{"formula": "cubic tantalum(IV) carbide", "sg": "#225", "case": "sulfur at an interstitial site (S_i), most stable site, S takes a site of C and pushes that atom out, S next to 1 C and 6 Ta, host C displaced off the lattice sites", "xc": "r²SCAN", "lowest of the three local vibrational mode energies of S (host atoms fixed) [meV]": 44, "ħω_2 of S in the frozen host (ω1 ≤ ω2 ≤ ω3) [meV]": 49, "ħω_max of the three S modes (fixed host) [meV]": 49}
{"formula": "trigonal Ni2Al3 intermetallic", "sg": "#164", "case": "sulfur hopping between interstitial positions, at rest S takes a site of Ni and pushes that atom out, at the highest saddle for diffusion within the (001) plane, S next to 5 Ni and 4 Al, host Al displaced off the lattice sites", "xc": "r²SCAN", "energy ħω of the lower of the two S modes transverse to the diffusion path (frozen lattice) [meV]": 23, "higher vibrational energy ħω of S perpendicular to the migration path (host atoms fixed) [meV]": 32}
{"formula": "orthorhombic titanium monosilicide", "sg": "#62", "case": "sulfur hopping between interstitial positions, at the highest saddle for diffusion along [010], S next to 2 Si and 3 Ti", "xc": "r²SCAN", "energy ħω of the lower of the two S modes transverse to the diffusion path (frozen lattice) [meV]": 41, "higher vibrational energy ħω of S perpendicular to the migration path (host atoms fixed) [meV]": 70}
{"formula": "TiSi2", "sg": "Cmcm", "case": "S trapped at a vacancy of Ti, S next to 8 Si", "xc": "r²SCAN", "lowest of the three local vibrational mode energies of S (host atoms fixed) [meV]": 27, "ħω_2 of S in the frozen host (ω1 ≤ ω2 ≤ ω3) [meV]": 27, "ħω_max of the three S modes (fixed host) [meV]": 43}
{"formula": "tetragonal iridium(IV) oxide", "sg": "#136", "case": "S trapped at a vacancy of O, S next to 3 Ir and 1 O", "xc": "r²SCAN", "lowest of the three local vibrational mode energies of S (host atoms fixed) [meV]": 29, "ħω_2 of S in the frozen host (ω1 ≤ ω2 ≤ ω3) [meV]": 68, "ħω_max of the three S modes (fixed host) [meV]": 82}
{"formula": "cubic zirconium(III) nitride", "sg": "#225", "case": "sulfur at an interstitial site (S_i), most stable site, S takes a site of N and pushes that atom out, S next to 6 Zr, host N displaced off the lattice sites", "xc": "r²SCAN", "lowest of the three local vibrational mode energies of S (host atoms fixed) [meV]": 51, "ħω_2 of S in the frozen host (ω1 ≤ ω2 ≤ ω3) [meV]": 51, "ħω_max of the three S modes (fixed host) [meV]": 52}
{"formula": "Mo3Si", "sg": "Pm-3n", "case": "S migration by the interstitial mechanism, at the highest saddle for diffusion in three dimensions, S next to 3 Mo and 2 Si", "xc": "r²SCAN", "energy ħω of the lower of the two S modes transverse to the diffusion path (frozen lattice) [meV]": 57, "higher vibrational energy ħω of S perpendicular to the migration path (host atoms fixed) [meV]": 58}